Computed values

bare (110) face of In0.5Ga0.5As, C atom (bonded to 2 C and N) of intact adsorbed aniline, coverage 0.69 per nm² by PBEsol ΔSCF on r2SCAN+rVV10 geometries (remark: its lab check passed, but had no case like this; the alloy is an ordered stand-in; less sure, as electrons probably drifted into a level that the hole pulls down) -> C 1s core ionization energy (relative to the vacuum level of the surface with no adsorbate, calibrated using one experimental peak) 290.99 eV
a-InGaZnO (In:Ga:Zn = 1:3:6), H on metal at interstitial H (charge -1) by LAK on r2SCAN geometries (remark: such values missed their lab check, which had only other elements; a learned potential made the glass; some sites include a lasting rearrangement of the glass; most sites probably have a lower form) -> size of the quadrupole coupling C_Q of ²H, mean over the 14 sites where it's bonded to 2 Zn 0.057 MHz
hafnon (HfSiO4), vanadium at the Hf position, charge +1, atom: Si with 4 O at 1.62 to 1.66 Å, 3.5 Å from the defect by PBEsol ΔSCF on r2SCAN geometries (remark: such values missed their lab check; the frozen core may make Si's shifts 10 to 20% too large) -> Si 2p BE shift vs. pristine crystal 0.37 eV
adsorbate-free anatase TiO2(101), ordered monolayer of the thiol C6HF5S (R-SH → RS* + H*, R = pentafluorophenyl, H* on a surface anion), 3.45 molecules per nm², 2 per cell by r2SCAN+rVV10 on rev-vdW-DF2 geometries (remark: this kind of calculation missed its lab check; such changes were mostly too negative) -> Φ_coated − Φ_uncoated (step in E_vac at zero band bending) 0.90 eV